Crystal  Case  Method  Remark  Result
isolated slab with 6 metal-atom layers built from bulk P42/nmc ZrO₂ in the (001) orientation  indexed with a = 3.6 Å, b = 3.6 Å, c = 5.2 Å, coverage of 1 NH₃ per 26 Å² on each surface  r2SCAN+rVV10  not checked against measurements; the film left that phase as it relaxed, and what it became depends on the search  (d_1,2 − d_bulk)/d_bulk for cation planes numbered from the surface (mean over both sides of the slab) 3.5 %; (d_2,3 − d_bulk)/d_bulk for cation planes numbered from the surface (mean over both sides of the slab) 3.4 %; (d_3,4 − d_bulk)/d_bulk for cation planes numbered from the surface (mean over both sides of the slab) 3.2 %
freestanding (001)-oriented Hf₀.₅Zr₀.₅O₂ thin film 3 cation layers thick, cut from the ferroelectric orthorhombic Pca2_1 phase  P ∥ c, alt. Hf/Zr planes, 1×2 cell, 1 O²⁻ per 53 Å² relocated from (−) face to (+) face  r2SCAN+rVV10  not checked against measurements; it may have no barrier to the lower form; only metastable  relative change in interlayer spacing from the bulk value for cation layers 1 and 2 (layer 1 at the positive face of the polarisation) 0.1 %; relative change in interlayer spacing from the bulk value for cation layers 2 and 3 (layer 1 at the positive face of the polarisation) -1.0 %
free-standing (100) nanosheet of β-Ga₂O₃ (C2/m) containing 6 layers of cations  indexed with a = 12.2 Å, b = 3.0 Å, c = 5.8 Å, (2×1) slab, each surface with 5 adsorbed H₂O per 35 Å²  r2SCAN+rVV10  not checked against measurements; some molecules are loosely bound and turn easily; sensitive to the arrangement of H  percent change in the distance between cation planes 1 and 2 with respect to the bulk (counting from the side with the higher vacuum level) 0.2 %; percent change in the distance between cation planes 2 and 3 with respect to the bulk (counting from the side with the higher vacuum level) 0.3 %; percent change in the distance between cation planes 3 and 4 with respect to the bulk (counting from the side with the higher vacuum level) -0.1 %; percent change in the distance between cation planes 4 and 5 with respect to the bulk (counting from the side with the higher vacuum level) 0.3 %; percent change in the distance between cation planes 5 and 6 with respect to the bulk (counting from the side with the higher vacuum level) 0.2 %
isolated slab with 8 metal-atom layers built from bulk P42/nmc HfO₂ in the (110) orientation  3.6 x 3.6 x 5.2 Å reference cell for hkl, uncovered surfaces  r2SCAN+rVV10  this method missed its lab check; it may have no barrier to the lower form; only metastable  percent change in the distance between cation planes 1 and 2 with respect to the bulk (counting from the side with the higher vacuum level) 3.4 %; percent change in the distance between cation planes 2 and 3 with respect to the bulk (counting from the side with the higher vacuum level) 1.8 %; percent change in the distance between cation planes 3 and 4 with respect to the bulk (counting from the side with the higher vacuum level) 0.9 %; percent change in the distance between cation planes 4 and 5 with respect to the bulk (counting from the side with the higher vacuum level) 0.2 %; percent change in the distance between cation planes 5 and 6 with respect to the bulk (counting from the side with the higher vacuum level) 1.2 %; percent change in the distance between cation planes 6 and 7 with respect to the bulk (counting from the side with the higher vacuum level) 2.0 %
a free-standing (01-11) film of 6 cation layers cut from hexagonal (P-3m1) La2O3  indexed on a 3.9 × 3.9 × 6.1 Å cell, 2×1 cell, with 3 NH3 taken up on each face per 55 Å² cell  r2SCAN+rVV10  not checked against measurements  (d_1,2 − d_bulk)/d_bulk for cation planes numbered from the surface (mean over both sides of the slab) -0.8 %; (d_2,3 − d_bulk)/d_bulk for cation planes numbered from the surface (mean over both sides of the slab) 1.7 %; (d_3,4 − d_bulk)/d_bulk for cation planes numbered from the surface (mean over both sides of the slab) -0.5 %